Calculated properties

Sn5Ge in Cm, #8 / DFT-PBEsol / average volume per atom: 33 Å³ per atom